First-principles data

cubic yttrium(III) oxide (space group Ia-3, #206), Al_Y–Ge_Y, defect charge -1, 6-fold Y site (Y–O 2.25–2.33 Å) and 6-fold Y site (Y–O 2.28 Å) / r2SCAN (remark: such values missed their lab check, which had only other elements) / initial-state Y 3d core-level binding energy shift relative to the pristine crystal for an atom 2.8 Å from the defect center: -0.15 eV / initial-state Y 3d core-level binding energy shift relative to the pristine crystal for an atom 3.2 Å from the defect center: -0.46 eV / initial-state Y 3d core-level binding energy shift relative to the pristine crystal for an atom 4.7 Å from the defect center: -0.22 eV / initial-state ΔEB(Y 3d), defective minus perfect crystal, for a single atom 4.9 Å from the defect centre (lower signed value of 2 site types there): -0.60 eV / initial-state Y 3d core-level binding energy shift relative to the pristine crystal for an atom 4.9 Å from the defect center (higher value of 2 inequivalent site types at that distance): -0.35 eV / initial-state Y 3d core-level binding energy shift relative to the pristine crystal for an atom 5.4 Å from the defect center: -0.18 eV
non-crystalline In–Ga–Zn oxide with [In]:[Ga]:[Zn] = 1:4:1, O atom (neighbours Ga at 1.94 Å (which has 5 O), In at 2.13 Å (5 O), Ga at 2.15 Å (5 O), In at 2.18 Å (6 O); 2.41 Å from the defect) at an O vacancy holding one H (charge +1; as H on metal; the missing O was bonded to 1 In, 2 Ga and 1 Zn; nearest metals Ga at 1.8 Å, Zn at 2.1 Å, Ga at 2.3 Å, In at 2.4 Å and Ga at 3.5 Å) / LAK on r2SCAN geometries (remark: such values missed their lab check; a learned potential made the glass) / C_Q(¹⁷O): -2.40 MHz / quadrupolar asymmetry: 0.62
dissociation of adsorbed SiBrCH3 into adsorbed SiCH3 and adsorbed Br on the Si-terminated (021) surface of ZrSi2 (c < a < b setting) / r2SCAN+rVV10//rev-vdW-DF2 (remark: not checked against measurements) / ΔrE for separately adsorbed species: -0.86 eV
near-interface O vacancy holding 2 H atoms at SiO2 on (11-20)-oriented 4H-SiC, 0.6 Å from interface 1 on the amorphous SiO2 side / r2SCAN (remark: one site in one model; one charge is only metastable; the passivant doesn't stay bonded at the defect; a nearby site is lower; a lower state of another sort isn't counted; the same calculation in HSE06 missed its lab check) / Et − Ev (+4/+2), 4H-SiC: -1.77 eV
gas-phase reaction Al(CH3CH(CH3)O)(CH3)2 + Si(OH)3(Si(OH)3) → Al(CH3CH(CH3)O)(Si(OH)3)(CH3) + Si(OH)3(CH3), second reactant: a molecular model of an oxygen vacancy, which is an Si-Si bond; surface modeled: silica / ωB97X-D3(BJ) / length of the newly formed Al–Si bond in the first product: 2.43 Å / MBO(Al–Si) for the new bond in the first product: 0.91 / Al Hirshfeld charge (first product): 0.52 e / d(Si–C) of the new bond in the second product: 1.85 Å / Mayer bond order of the new Si-C bond in the second product: 1.15 / Hirshfeld charge at the Si center of the second product: 0.52 e
niobium(III) nitride (space group Fm-3m, #225), pure shear stress on the (111) plane in the [-1-12] direction / r2SCAN (remark: in r2SCAN the structure is unstable, or nearly so, even before it's strained) / volumetric strain at a shear strain of 35%: 5.2 %
amorphous GaZnO_x (Ga/Zn = 5/1), hydroxyl's O at interstitial H (charge -1; with two electrons trapped on metals) / LAK ΔSCF on r2SCAN geometries (remark: a learned potential made the glass; some sites may ionize in a larger cell; some sites aren't minima in HSE06; most sites include a lasting rearrangement of the glass) / O 1s XPS BE shift variability between sites (1 SD, n = 36): 0.48 eV
CH2CO adsorbed on Ni/Si-terminated NiSi(010) (axes b < a < c) / optB88-vdW//rev-vdW-DF2 (remark: the same calculation in rev-vdW-DF2 missed its lab check) / ΔE_ads (negative for stable adsorption): -2.52 eV / reaction energy to form it from the gases CH4, H2O and H2: 1.26 eV
amorphous In-Zn oxide (In:Zn = 1:2), O atom (bonded to 3 In and 1 Zn; 3.06 Å from the defect) at an O vacancy (charge +2; the missing O was bonded to 1 In and 3 Zn; nearest metals Zn at 1.8 Å, In at 2.5 Å, Zn at 2.5 Å, Zn at 2.6 Å and In at 3.3 Å) / r2SCAN (remark: not checked against measurements; a learned potential made the glass; includes a lasting rearrangement of the glass; without the cell's charged background, about 0.2 eV higher per unit of positive charge; with the core hole its sign may differ) / O 1s binding energy shift without final-state effects, relative to the O average in the defect-free film: 0.13 eV / initial-state ΔBE(O 1s) vs. the same atom without the defect: 0.20 eV
O dangling bond (backed by one Si) with added CH3 near the interface of SiO2 on Si(001) (model 2), 3.8 Å from interface 2 on the amorphous SiO2 side / HISS (remark: one site in one model; the site was built around H, so may be tight; a lower structure may be missing; not checked against measurements) / E_bind (>0 = bound) relative to free CH3•, charge 0 before and after: 3.50 eV
step TiF4* + SiCl3* → TiF3* + SiCl3F* on the Si/Ti-terminated (131) facet of C54-TiSi2 (axes a < b < c) / rev-vdW-DF2 (remark: further bonds break past the saddle) / length of the breaking Ti-F bond in the transition state: 3.56 Å / length of the forming F-Si bond in the transition state: 2.76 Å / imaginary frequency of the transition state (magnitude, rigid slab): 36 cm-1 / Bader charge on the adsorbate in the transition state (net): -1.19 e / ZPVE correction to the forward barrier height: 0.00 eV
non-crystalline In–Ga–Zn oxide with [In]:[Ga]:[Zn] = 5:1:6, In atom (bonded to 5 O; 3.31 Å from the defect) at interstitial H (charge +1; as a hydroxyl; nearest metals Ga at 2.6 Å, In at 2.7 Å, In at 2.8 Å, In at 2.9 Å and Zn at 3.3 Å) / LAK on r2SCAN geometries (remark: such values missed their lab check, which had only other elements; a learned potential made the glass) / C_Q (e²qQ/h) of ¹¹⁵In: 266 MHz
bare Cu(111), C atom (bonded to 3 H and C; one of 6 alike) of intact adsorbed W(NtBu)2(NMe2)2, coverage 0.67 per nm² / r2SCAN on r2SCAN+rVV10 geometries / ground-state Bader charge of C: 0.02 e / initial-state C 1s CLS range over like atoms (max − min): 0.40 eV
amorphous In-Ga-Zn oxide (In:Ga:Zn = 10:1:1), In atom (bonded to 6 O at 2.12 to 2.19 Å), defect-free, quenched sample 6 / r2SCAN with semicore states (remark: such values missed their lab check, which had only other elements; a learned potential made the glass) / C_Q (e²qQ/h) of ¹¹⁵In: 97 MHz
non-crystalline In–Ga–Zn oxide with [In]:[Ga]:[Zn] = 2:1:1, In atom (bonded to 4 O and 1 H; to 6 O without the defect; 1.94 Å from the defect) at an O vacancy with one H 2.2 Å away (charge -1; as H on metal; the missing O was bonded to 1 In and 2 Ga; the metals nearest to the vacant site are Ga at 1.0 Å, Ga at 1.8 Å, In at 2.7 Å, In at 3.0 Å and Zn at 3.4 Å) / LAK on r2SCAN geometries (remark: such values missed their lab check, which had only other elements; a learned potential made the glass; metals trap two of the electrons, and in HSE06 such forms are almost never as stable as charge +1; the sign means little, as η is near 1) / C_Q (e²qQ/h) of ¹¹⁵In: -202 MHz
SrTiO3 glass, reaction Sr-O + NH3 → Sr-NH2 + H-O of one molecule with one Sr-O bond, typical Sr–O bond of 2.5 Å, with 8 O around the attacked Sr and 1 Ti plus 3 Sr on the leaving O, at angles of 94°, 106° and 114° to the bond, after reaction / r2SCAN+rVV10 (remark: a learned potential made the glass; other bonds change too) / Sr···O separation of the attacked centre and the leaving atom: 3.16 Å / d(Sr–N) between the attacked atom and the N from the molecule: 2.56 Å / separation between the incoming molecule's N and the transferred H: 3.57 Å / distance between the leaving O and the transferred H: 0.99 Å
Al(CH3)3* → Al(CH3)2* + CH3* over RhAl(110) terminated by Al and Rh, CH2CHCH2 precoverage 3.0 nm⁻², cell cross-section 1.01 nm^2 / harmonic transition-state theory on rev-vdW-DF2 (remark: this method missed its lab check on clean surfaces' barriers; the barrier may be too high, as the path starts above the reactants' lowest state; the saddle has no imaginary mode on a rigid slab; the layer rearranges into a higher form than its reference, and a lower one may exist) / log₁₀ of the forward rate constant kf (s⁻¹) at 200 °C: 4.6 / log₁₀ of the forward rate constant kf (s⁻¹) at 300 °C: 6.2 / log₁₀ of the forward rate constant kf (s⁻¹) at 400 °C: 7.2 / log10(k_rev/s⁻¹) at 300 °C, per site at unit coverages: 0.4 / common logarithm of the reaction probability per surface collision from the gas phase at 300 °C, layer blocking not included: -3.7
(010) YF3 surface, reaction YI3* → Y vacancy + YI3(g) at a top Y atom (originally bonded to 8 F), 1.66 nm^2 surface supercell / RPBE//r2SCAN+rVV10 (remark: not checked against measurements) / ΔE_des of the etch product: 2.33 eV
aluminium nitride, Ir_Al, μ_tot(q = -2) = 2 μB, μ_tot(q = -3) = 1 μB, q = -3 in a metastable atomic configuration / DD-r2SCAN (remark: such values missed their lab check) / emission bandwidth at 0 K for hole capture by a center of charge -3: 0.45 eV
SiH3N(CH3)2 adsorbed on (100)-oriented, Co/Si-terminated CoSi after prior adsorption of 3.4 CH2CHCH2 per nm², cell cross-section 1.17 nm^2 / rev-vdW-DF2 (remark: an adsorbed state may be short-lived; it may split as it lands) / smallest bond length between Si of the adsorbate and Co of the surface: 2.31 Å / shortest bond between an Si atom of the adsorbate and an Si atom of the surface: 2.82 Å / smallest bond length between H of the adsorbate and Co of the surface: 1.49 Å / maximum C–N bond distance in the adsorbate: 1.47 Å / intra-adsorbate N–Si bond length: 1.80 Å / maximum Si–H bond distance in the adsorbate: 1.90 Å
zinc telluride, Va_Zn–Va_Zn, energetically preferred configuration in each charge state / DD-r2SCAN (remark: the pair may not be bound; not checked against measurements) / relaxation volume for q = -4, EF at the VBM: -25.1 Å3 / charge-state -4 relaxation volume, Fermi level pinned to the conduction band edge: -92.7 Å3 / (dE_f/dε_∥)_min over orientations, (001) biaxial strain, tension positive, q = -4, EF = E_VBM: 68 meV/% / max. slope of formation energy vs. (001) biaxial tensile strain across orientational variants of the defect, q = -4, EF = VBM: 83 meV/% / dE_f/dε for uniaxial stress ∥ [110] (ε > 0 in tension, q = -4, EF = E_VBM, min. over orientations): 34 meV/% / max ∂E_form/∂ε for [110] uniaxial stress, tension positive, maximum taken over orientations, charge state q = -4, εF = VBM: 46 meV/%
single Zn adatom at an A step (with a square microfacet) of Rh(111) / transition-state theory on PBEsol (remark: the same calculation in r2SCAN+rVV10 missed its lab check on barriers; only a scale, as the barrier is under 3 kT) / k_terrace per path for hopping (T = 250 °C): 1.6e+11 s⁻¹ / k_terrace per path for hopping (T = 400 °C): 2.8e+11 s⁻¹
aqueous cleavage of the Si-Si bond of Si(OH)-Si at a corner of a ten-atom cage cut from silicon and capped with H, as on a (111) face (a cluster model of silicon) by water (helped by NH3), 3 more waters included explicitly, 1 mol dm⁻³ etchant, proceeds directly with no adduct / LC-ωPBE-D3(BJ)/SMD//B3LYP-D4 (remark: this method missed its lab check; the change with temperature is unreliable) / log10 of the per-bond transition state theory rate in s⁻¹ at 80 °C in 1 M etchant: 1.1
the reaction Al(CH3)2F* → Al(CH3)2* + F* on Pt(111) / harmonic transition-state theory on rev-vdW-DF2 (remark: this method missed its lab check on barriers; the barrier may be far too high, as the path may not begin at the reactant's lowest pose; a reactant or product has no intact minimum) / log10 of the reaction probability per gas-surface collision at 300 °C: -0.2